Task: estimate the r2SCAN on HSE06 geometries result for a complex of Al-site Be and N-site C (Be_Al–C_N) in aluminum nitride (charge +1, spin 1/2, about Cs symmetry, nucleus: Al with 3 N at 1.85 to 1.91 Å and 1 C at 2.23 Å, 2.23 Å from the atom with the most spin, mean of 2 alike) (remark: this charge is never the stable one; the isotropic part lacks core polarization).
Answer: ²⁷Al Fermi contact coupling A_iso 57.5 MHz and b(²⁷Al) = (A∥ − A_iso)/2 9.81 MHz

Task: estimate the DFT-HSE06 result for Y on Al's site next to Zr on Al's site in alpha-Al2O3 (space group R-3c) (charge 0, spin 1/2, about C3 symmetry, nucleus: Al with 6 O at 1.82 to 1.99 Å, 2.91 Å from the atom with the most spin, mean of 3 alike) (remark: the isotropic part lacks core polarization).
Answer: ²⁷Al Fermi contact coupling A_iso 5.30 MHz and b(²⁷Al) = (A∥ − A_iso)/2 0.49 MHz